Computed values

Task: estimate the DFT-r2SCAN result for ordered Mg0.5Cd0.5Se0.5Te0.5 (R3m).
Answer: atomic volume 31 Å^3/atom

Task: estimate the DFT-PBEsol result for Nb2S5 (Pmma).
Answer: atomic volume 22 Å^3/atom

Q: What does BLYP give for AgCaO2 (P4/mmm) (remark: doubtful: it includes the strain energy of another functional's geometry)?
A: The ΔE_f is -1.6 eV atom⁻¹.

Task: estimate the DFT-r2SCAN result for CuAlCaS3 (Cmcm).
Answer: m_e* 0.62 m_e